Calculated properties

When conversion of surface-bound cyclo[C(CH₂)CCCHCH(O)] to cyclo[C(CH)CCCHCH(O)] by O adatoms, with OH* as co-product, on Ir(100) is calculated with rev-vdW-DF2 (remark: this method missed its lab check), the activation energy relative to the separately adsorbed reactants is 1.20 eV.
We ran rev-vdW-DF2 on the reaction MoCp(CO)2(NO)* + O* → Mo(cyclo[CCHCHCHCH])(CO)2(NO)* + OH* on Mo(321) precovered with 10.8 O per nm² (1.67 nm² cell) (remark: this method missed its lab check on clean surfaces' barriers) and found that its activation energy relative to the separately adsorbed reactants is 2.75 eV.
When the reaction NH* + O* → OH* + N* on Al/Cu-terminated η2-CuAl(001) (axes b < c < a) is calculated with RPBE//rev-vdW-DF2, the activation energy relative to the separately adsorbed reactants is 1.54 eV.
When the surface reaction CHCHCCCHCHCC(ads) + O(ads) → CCHCCCHCHCC(ads) + OH(ads) on Rh(100) is calculated with r2SCAN+rVV10//rev-vdW-DF2 (remark: the same calculation in rev-vdW-DF2 missed its lab check), the activation energy relative to the separately adsorbed reactants is 1.36 eV.